Simulation summary

| Crystal | Space group | Method | Result |
|---|---|---|---|
| TbCl2F | C2/c | r2SCAN | ⟨q_Bader⟩(Tb) 2.26 e; ⟨q_Bader⟩(Cl) -0.73 e; ⟨q_Bader⟩(F) -0.79 e |
| TiPdZn | P63/mmc | r2SCAN | spectral width of the indefinite-permittivity range 0.00 eV; average interband dielectric loss factor ε″ over the 800–2500 nm band 43 |
| Rb2KWCl8 | P-1 | r²SCAN+U+rVV10 shifted to the HSE06 gap | calculated absorption onset energy minus bandgap 0.18 eV; photon energy hν at the 10 per micron onset of direct absorption 2.78 eV; α_direct at λ = 589 nm 2.7 per μm; theoretical maximum power conversion efficiency of a 0.5 μm thick solar cell from direct absorption 26.7 % |
| TaNiCuAl | F-43m | r2SCAN | L* 74; CIELAB a* -4; color parameter b* 2; metric chroma C*ab 4 |